DFT results

crystal  space group  system  lab value  method  result
CsTlClI  P4mm  (110) surface, 7.0 Å film  -  DFT-PBE  surface energy per unit area 0.06 J/m^2
O₂Si  No. 152  neutral hydrogen interstitial, 27-atom host supercell  -  PBE+D3(BJ)  total spin magnetic moment of the cell 1 μ_B; maximum atom-resolved spin moment 0.625 μ_B
theta-Al₂O₃  -  (100) slab, 22.7 Å slab  Al2O3 (amorphous): electron affinity = 3 eV  PBE+D3(BJ)  E_vac − E_CBM 2.19 eV
CNTaTi  No. 160  -  -  DFT (LDA)  density of states within about 0.4 eV of the Fermi energy 0.334 states/eV per atom